Q: What does r2SCAN give for ScNiRh$_{2}$ (P4/mmm)?
A: The reflectance (λ = 450 nm) is 57 %, the reflectance (λ = 550 nm) is 53 %, the reflectance (λ = 633 nm) is 60 % and the reflectance (λ = 650 nm) is 61 %.